| crystal | system | functional | remark | result |
|---|---|---|---|---|
| alpha-Al2O3 | Si-O pair (Si_Al–O_i), charge 0, spin 1/2, about C1 symmetry, nucleus: Al with 7 O at 1.87 to 2.15 Å, 1.87 Å from the atom with the most spin | HSE06 hybrid DFT | this charge is never the stable one | quadrupole coupling constant CQ(²⁷Al) 2.32 MHz; asymmetry of the EFG tensor 0.30; N↑ − N↓ in the atom's Voronoi cell -0.007 electrons; integrated s spin density inside the atomic PAW sphere -0.003 electrons; PAW-sphere p spin population of the atom -0.003 electrons |
| w-AlN | Mg-Mg pair (Mg_Al–Mg_Al), charge 0, spin 1, about Cs symmetry, nucleus: Al with 4 N at 1.87 to 1.91 Å, 2.93 Å from the atom with the most spin | r²SCAN on HSE06 geometries | - | quadrupole coupling constant CQ(²⁷Al) 4.48 MHz; N↑ − N↓ in the atom's Voronoi cell -0.005 electrons |